formula, space group, functional, bulk modulus K [GPa]
orthorhombic PdSn3, "Cmce, orthorhombic", PBEsol, 77
NaV3O8, P21/m, r2SCAN, 55
AgZnGaS3, I-42d, r2SCAN+rVV10, 76
orthorhombic CaNiAs2, "Cmcm, orthorhombic", r2SCAN, 85